* Mo8Pd (I4/mmm, tetragonal): optB88-vdW DOS near E_F (about ±0.2 eV) 0.964 states/eV per atom
* In4AuSb5 (I-4, tetragonal): r2SCAN+D3(BJ) DOS near E_F (about ±0.2 eV) 0.359 states/eV per atom
* Mo3Co3Al2 (R32, rhombohedral), at 12 GPa: DFT-r2SCAN DOS near E_F (about ±0.2 eV) 0.804 states/eV per atom
* VWN (P31m, trigonal): r2SCAN+rVV10 DOS near E_F (about ±0.2 eV) 0.679 states/eV per atom
* Ta4C (I41/amd, tetragonal), at the lattice parameters of V4C: DFT-HSE06 DOS near E_F (about ±0.2 eV) 0.373 states/eV per atom
* Ti2MoZn (Fm-3m, cubic): vdW-DF2 DOS near E_F (about ±0.2 eV) 1.099 states/eV per atom, mean Fermi velocity ⟨v_F⟩ 2.723 10⁵ m/s
* full-Heusler YPd2Sn: r2SCAN+rVV10 DOS near E_F (about ±0.2 eV) 0.466 states/eV per atom, mean Fermi velocity ⟨v_F⟩ 5.464 10⁵ m/s
* SrLa2Hg3 (P4/mmm, tetragonal), +3% shear, axes [100] and [001]: PBEsol+D3(BJ) DOS near E_F (about ±0.2 eV) 0.966 states/eV per atom, E_strained − E_unstrained 2.456 meV per atom, shearing stress 0.935 GPa
* HfFeGa5 (P4/mmm, tetragonal), -1.2% [100] uniaxial strain: DFT-PBEsol DOS near E_F (about ±0.2 eV) 0.364 states/eV per atom, E_strained − E_unstrained 1.337 meV per atom, applied uniaxial stress (σ > 0 for tension) -2.367 GPa
* CaNiGa6 (P4/mmm, tetragonal): optB86b-vdW DOS near E_F (about ±0.2 eV) 0.286 states/eV per atom
* YFe2Si2 (I4/mmm, tetragonal): PBEsol+SOC DOS near E_F (about ±0.2 eV) 0.951 states/eV per atom
* YNiAl2 (Cmcm, orthorhombic): DFT (LDA) (remark: doubtful: the average over energy may be far from the value at the Fermi level itself, and can even change the other way) DOS near E_F (about ±0.2 eV) 0.481 states/eV per atom
* niobium monosulfide (NbS) (P-6m2, hexagonal): DFT-HSE06 DOS near E_F (about ±0.2 eV) 0.523 states/eV per atom, mean Fermi velocity ⟨v_F⟩ 6.665 10⁵ m/s, relative energy E_rel vs. the NiAs-type polymorph 22.08 meV per atom
* Cu2In3 (P-3m1, trigonal): DFT-PBEsol DOS near E_F (about ±0.2 eV) 0.379 states/eV per atom, c11 100.3 GPa, c12 73.56 GPa, c13 58.48 GPa, c33 103.2 GPa, c44 9.36 GPa
* CaCuMgSi2 (I-4m2, tetragonal): DFT-r2SCAN DOS near E_F (about ±0.2 eV) 0.190 states/eV per atom
* Y2Al2Se (R-3m, rhombohedral): DFT-PBEsol (remark: doubtful: the average over energy may be far from the value at the Fermi level itself, and can even change the other way) DOS near E_F (about ±0.2 eV) 0.301 states/eV per atom